DFT results

transition-state theory on HSE06-D3(BJ)//r2SCAN+rVV10 run on aminated monoclinic HfO2(001), with 3.8 bridging NH2 and 3.8 bridging OH per nm², reaction Mo(CO)6 → Mo(CO)5* + CO, 1.06 nm² cell, gas at 10 Pa (remark: r2SCAN+rVV10 missed its lab check on sticking probabilities; the slab has a lower form) finished: log10 of the site-normalised net rate (s⁻¹) at 150 °C, parallel reactions not considered = -7.6, log10 of the site-normalised net rate (s⁻¹) at 250 °C, parallel reactions not considered = -6.2, log10 of the site-normalised net rate (s⁻¹) at 350 °C, parallel reactions not considered = -5.2, log10 of the site-normalised net rate (s⁻¹) at 450 °C, parallel reactions not considered = -4.4